Simulation summary

Calculations on double perovskite Ba2LuReO6 with r2SCAN yield a magnetic moment per atom of 0.00 μ_B/atom. With r2SCAN, we obtain for the barium plutonium ruthenium oxide Ba2PuRuO6 in Fm-3m a magnetic moment per atom of 0.20 μ_B/atom. Calculations on the francium manganese chloride Fr2Mn3Cl8 in C2/m with r2SCAN+U+rVV10 yield a magnetic moment per atom of 0.00 μ_B/atom. Calculations on Sr2Zn4In3Sn intermetallic in P-4m2 with r2SCAN yield a Fermi-level density of states g(EF) in the presence of SOC of 0.34 per eV per atom. Calculations on the 237Np Mössbauer spectrum of Fr4NpF10 in I4/m with r2SCAN yield an isomeric shift of Np referred to NpAl2 of -57 mm/s. With r2SCAN+rVV10, we obtain for C6H13HgNO2Se in P21 an electric field gradient Vzz at N of 3.79 ×10²¹ V/m², a (Vxx − Vyy)/Vzz at the N site of 0.85, an abs(CQ) for N of 1.87 MHz, a highest N NQR frequency of 1.80 MHz, an electric field gradient Vzz at Se of -60.4 ×10²¹ V/m² and a (Vxx − Vyy)/Vzz at the Se site of 0.47. With r2SCAN, we obtain for SrEuCd2Pb2 intermetallic in P3m1 a Fermi-level density of states g(EF) in the presence of SOC of 0.15 per eV per atom. Calculations on ScRuGa2 intermetallic in P21/m with r2SCAN yield an average volume per atom of 16.4 Å³/atom. With HSE06, we obtain for the copper magnesium tantalum oxide CuMg2Ta2O8 in C2/c a max. abs. magnetic moment per Cu atom (within atomic spheres) of 0.78 μB. Calculations on the barium iridium osmium oxide BaIrOsO6 in Imma with HSE06 yield a computed Eg^dir of 0.28 eV. Calculations on the cesium magnesium ruthenium chloride CsMgRuCl6 in P312 with r2SCAN+rVV10 yield a ΔE_hull of 52 meV per atom, a cohesive energy of 3.53 eV atom⁻¹ and a calculated density of 2.93 g/cm^3. Calculations on In2(CN2)3 in R-3c with r2SCAN yield a number of electrons in occupied 5s states per In atom of 0.6, a centroid of the occupied In 5s PDOS (E_VBM = 0) of -6.48 eV, a number of electrons in occupied 5p states per In atom of 0.9, a centroid of the occupied In 5p PDOS (E_VBM = 0) of -5.18 eV, a number of electrons in occupied 2p states per C atom of 1.9 and a centroid of the occupied C 2p PDOS (E_VBM = 0) of -4.71 eV. With r2SCAN+U, we obtain for the strontium manganese fluoride SrMnF6 in R-3 an electron DOS effective mass of 8.9 m₀, an effective conduction band density of states (300 K) of 6.6e+20 per cm³, an energy offset of the next same-spin conduction band of 0.00 eV, an exchange splitting between the conduction band minima of the two spin channels of 0.68 eV, a mh* of 6.4 m₀ and a density of states effective mass of holes of 11 m₀. Calculations on the cobalt manganese telluride CoMn2Te4 in Fd-3m with r2SCAN yield a magnetic moment per atom of 0.74 μ_B/atom. With HSE06, we obtain for Y6GeS5 in C2/m a computed band-gap energy of 0.00 eV. Calculations on the potassium beryllium indium fluoride KBeInF6 in P21/m with r2SCAN yield a formation energy of -3.15 eV atom⁻¹.